Calculated properties

- BiZrO4 (space group P-1): r2SCAN elastic constant (C45) -4.3 GPa, elastic constant (C46) 24.1 GPa, elastic constant (C56) 17.8 GPa
- In$_2$Sn$_2$Te$_5$ (space group C2/m): r2SCAN+rVV10 elastic constant (C11) 43.2 GPa, elastic constant (C12) 22.5 GPa, elastic constant (C13) 23.4 GPa, elastic constant (C22) 50.3 GPa, elastic constant (C23) 16.7 GPa, elastic constant (C33) 39.6 GPa
- terbium chromate(V) (space group I4$_1$/a): r2SCAN+U elastic constant (C16) 30.1 GPa
- ScPt$_2$Si$_3$ (space group C2/m): r2SCAN elastic constant (C11) 264 GPa, elastic constant (C12) 121 GPa, elastic constant (C13) 108 GPa, elastic constant (C22) 253 GPa, elastic constant (C23) 147 GPa, elastic constant (C33) 221 GPa